First-principles data

When the ring opening of Si(OH)2O(SiH2O) (a cluster model for strained SiO2) by H3PO4 in water at the Si–O bond of Si(OH)2-O (1 M etchant, 3 more waters treated explicitly, associative channel, distinct from the lowest-lying path found) is calculated with r2SCAN-D4/SMD//B3LYP-D4 (remark: this method missed its lab check), the largest free energy barrier at 25 °C measured from the reactants or any preceding minimum is 34.5 kJ mol⁻¹.
We ran DFT (LDA) on titanium-doped HfO2 in the polar Pca2_1 phase, Ti on 6.25% of cation sites (zero stress, single Hf30Ti2O64 SQS cell, homogeneous polarization switching with polar and spacer layers interchanged) (remark: the same calculation in r2SCAN+rVV10 missed its lab check; real films switch at far lower fields) and found that its intrinsic coercive field from max. dE/dP along the path, forward switching is 18.2 MV/cm and its intrinsic coercive field for backward switching, from the steepest slope of the energy path is 18.2 MV/cm.
When the gas-phase dissociative ionization e⁻ + AlMe2(iBu) → AlMe(iBu) + CH3⁺ + 2 e⁻ is calculated with r2SCAN-D4//ωB97X-D3(BJ) (remark: not checked against measurements), the thermochemical threshold E_th(0 K) is 13.40 eV.
When an antiparallel bilayer of MoSe2 on WSe2 midway between AbA BaB and AbA CbC stacking (stacking listed bottom to top, anions in uppercase, layers strained to a common in-plane lattice constant) is calculated with rev-vdW-DF2 (remark: not checked against measurements), the electrostatic potential jump from the vacuum below to the vacuum above is -35.0 mV.